DFT results

## monoclinic gallium(III) oxide, Pd_Ga defect, 6-coordinate Ga site, mean Ga–O bond length 2.00 Å, spin-only moments 0 μB (charge +1) and 1 μB (charge 0)
HISS + one-dimensional multiphonon theory with HSE06 coupling results
remark: from an extrapolated curve; other routes probably dominate; depends on where the coupling is taken; such values missed their lab check badly, and real capture can be far faster
electron capture cross section by direct multiphonon emission at 300 K for the defect in charge state +1: 3.2e-18 cm²

## ZB indium phosphide, Nb_In defect, total magnetic moment 1 μB for q = +1 and 2 μB for q = 0
r2SCAN + one-dimensional multiphonon theory with HSE06 coupling results
remark: other routes probably dominate; depends on where the coupling is taken; such values missed their lab check badly, and real capture can be far faster
electron capture cross section by direct multiphonon emission at 300 K for the defect in charge state +1: 1.2e-22 cm²

## baddeleyite (zirconium dioxide), N_O defect, O site type: 4 × Zr at mean 2.21 Å, spin polarization 1 μB at q = 0 and 0 μB at q = -1, metastable minimum used for q = 0
DD-r2SCAN + one-dimensional multiphonon theory with HSE06 coupling results
remark: one charge is never the lowest (negative U); the host also self-traps holes; other routes probably dominate; such values missed their lab check badly, and real capture can be far faster
hole-capture cross section of the -1 charge state at 300 K, direct multiphonon process: 6.3e-17 cm²

## monoclinic HfO2 [P21/c], In on Hf's site next to Nb on Hf's site, net spin 0 μB at charge 0 and 1 μB at charge -1
DD-r2SCAN + one-dimensional multiphonon theory with HSE06 coupling results
remark: such values missed their lab check badly, and real capture can be far faster
electron capture cross section by direct multiphonon emission at 300 K for the defect in charge state 0: 7.4e-18 cm²

## cubic indium(III) oxide, Te_O defect, overall spin moment 0 μB when the defect charge is +6, 1 μB when it is +5, metastable arrangement when it is +6
HSE06 + one-dimensional multiphonon theory results
remark: it has rearranged away from the named sites; a lower state was found; one charge is never the lowest (negative U); an unsure charge correction; one vibration describes it poorly; from an extrapolated curve; other routes probably dominate; such values missed their lab check badly, and real capture can be far faster
electron capture cross section by direct multiphonon emission at 300 K for the defect in charge state +6: 2.7e-16 cm²
electron capture cross section by direct multiphonon emission at 150 K for the defect in charge state +6: 3.6e-17 cm²
electron capture cross section by direct multiphonon emission at 450 K for the defect in charge state +6: 5.8e-16 cm²
nonradiative electron capture coefficient at 300 K, direct multiphonon emission, for a center initially in charge state +6: 6.9e-09 cm³/s
thermal activation energy of σ_n near 300 K, electron capture at q = +6: 0.06 eV

## diamond cubic silicon [Fd3̄m], (Pt_Si–Sb_Si) defect complex, total magnetic moment 0 μB for q = +1 and 1 μB for q = 0
HISS + one-dimensional multiphonon theory with HSE06 coupling results
remark: from an extrapolated curve; other routes probably dominate; such values missed their lab check badly, and real capture can be far faster
electron capture cross section by direct multiphonon emission at 300 K for the defect in charge state +1: 3.4e-22 cm²
hole-capture cross section of the 0 charge state at 300 K, direct multiphonon process: 1.9e-19 cm²

## tetragonal STO [I4/mcm], Co_Ti defect, overall spin moment 1 μB when the defect charge is 0, 2 μB when it is -1, metastable arrangement when it is -1
DD-r2SCAN + one-dimensional multiphonon theory with HSE06 coupling results
remark: the spin is unsure; a lower electronic state was found; depends on the cell's size; may include a distortion of the host itself; other routes probably dominate; such values missed their lab check badly, and real capture can be far faster
hole-capture cross section of the -1 charge state at 300 K, direct multiphonon process: 3.2e-15 cm²

## 4H-SiC [P63mc], vacancy of C next to interstitial H, on the hexagonal site of C, net spin 1 μB at charge +2 and 0 μB at charge +1, in a metastable form at charge +1
HSE06 + one-dimensional multiphonon theory results
remark: one charge is never the lowest (negative U); from an extrapolated curve; other routes probably dominate; such values missed their lab check badly, and real capture can be far faster
hole-capture cross section of the +1 charge state at 300 K, direct multiphonon process: 2.5e-20 cm²
hole-capture cross section of the +1 charge state at 150 K, direct multiphonon process: 4.5e-21 cm²
hole-capture cross section of the +1 charge state at 450 K, direct multiphonon process: 5.1e-20 cm²
hole trapping coefficient at 300 K via direct multiphonon emission, trap charge state +1 prior to capture: 2.3e-13 cm³/s
thermal activation energy of σ_p near 300 K, hole capture by the defect in charge state +1: 0.05 eV

## anatase (titanium dioxide), Zn_Ti defect, total magnetic moment 1 μB for q = -1 and 0 μB for q = -2
DD-r2SCAN + one-dimensional multiphonon theory with HSE06 coupling results
remark: one charge is never the lowest (negative U); other routes probably dominate; such values missed their lab check badly, and real capture can be far faster
electron capture cross section by direct multiphonon emission at 300 K for the defect in charge state -1: 1e-21 cm²

## rutile SnO2 [P42/mnm], Ag on Sn's site, net spin 0 μB at charge +1 and 1 μB at charge 0
HSE06 + one-dimensional multiphonon theory results
remark: the carrier changes its orbital on the way; from an extrapolated curve; other routes probably dominate; such values missed their lab check badly, and real capture can be far faster
electron capture cross section by direct multiphonon emission at 300 K for the defect in charge state +1: 8.8e-18 cm²
electron capture cross section by direct multiphonon emission at 150 K for the defect in charge state +1: 6.8e-18 cm²
electron capture cross section by direct multiphonon emission at 450 K for the defect in charge state +1: 1.8e-17 cm²
nonradiative electron capture coefficient at 300 K, direct multiphonon emission, for a center initially in charge state +1: 2.1e-10 cm³/s
thermal activation energy of σ_n near 300 K, electron capture at q = +1: 0.03 eV

## wurtzite gallium nitride, (Cd_Ga–Cd_Ga) defect complex, total magnetic moment 2 μB for q = 0 and 1 μB for q = -1
r2SCAN + one-dimensional multiphonon theory with HSE06 coupling results
remark: from an extrapolated curve; near or past the s-wave limit, so it only shows fast capture; such values missed their lab check badly, and real capture can be far faster
hole-capture cross section of the -1 charge state at 300 K, direct multiphonon process: 3.1e-13 cm²

## c-boron nitride, Si_B defect, total magnetic moment 1 μB for q = 0 and 0 μB for q = -1
HISS + one-dimensional multiphonon theory with HSE06 coupling results
remark: one charge is never the lowest (negative U); from an extrapolated curve; such values missed their lab check badly, and real capture can be far faster
electron capture cross section by direct multiphonon emission at 300 K for the defect in charge state 0: 2.8e-20 cm²

## α-aluminum oxide [R3̄c], Co_Al defect, total magnetic moment 1 μB for q = +1 and 0 μB for q = 0
r2SCAN + one-dimensional multiphonon theory with HSE06 coupling results
remark: such values missed their lab check badly, and real capture can be far faster
hole-capture cross section of the 0 charge state at 300 K, direct multiphonon process: 1.5e-15 cm²

## wurtzite AlN [P63mc], Co on Al's site, net spin 5 μB at charge +1 and 4 μB at charge 0
HSE06 + one-dimensional multiphonon theory results
remark: other routes probably dominate; such values missed their lab check badly, and real capture can be far faster
hole-capture cross section of the 0 charge state at 300 K, direct multiphonon process: 2.8e-18 cm²
hole-capture cross section of the 0 charge state at 150 K, direct multiphonon process: 4e-18 cm²
hole-capture cross section of the 0 charge state at 450 K, direct multiphonon process: 2.2e-18 cm²
hole trapping coefficient at 300 K via direct multiphonon emission, trap charge state 0 prior to capture: 2.6e-11 cm³/s
thermal activation energy of σ_p near 300 K, hole capture by the defect in charge state 0: -0.01 eV

## α-quartz silica [P3₂21], (Zr_Si–Hᵢ) defect complex, overall spin moment 1 μB when the defect charge is 0, 0 μB when it is -1, metastable arrangement when it is -1
HSE06 + one-dimensional multiphonon theory results
remark: one charge is never the lowest (negative U); one vibration describes it poorly; other routes probably dominate; such values missed their lab check badly, and real capture can be far faster
hole-capture cross section of the -1 charge state at 300 K, direct multiphonon process: 7.2e-24 cm²
hole-capture cross section of the -1 charge state at 150 K, direct multiphonon process: 8.2e-24 cm²
hole-capture cross section of the -1 charge state at 450 K, direct multiphonon process: 1.3e-23 cm²
hole trapping coefficient at 300 K via direct multiphonon emission, trap charge state -1 prior to capture: 4.1e-17 cm³/s
thermal activation energy of σ_p near 300 K, hole capture by the defect in charge state -1: 0.02 eV

## zinc-blende SiGe [F4̄3m], (V_Ge–Hᵢ) defect complex, atomically ordered alloy, net magnetization 0 μB/cell (q = -1), 1 μB/cell (q = -2)
r2SCAN + one-dimensional multiphonon theory with HSE06 coupling results
remark: the same atoms are lower as another defect; the spin is unsure; such values missed their lab check badly, and real capture can be far faster
electron capture cross section by direct multiphonon emission at 300 K for the defect in charge state -1: 1.9e-17 cm²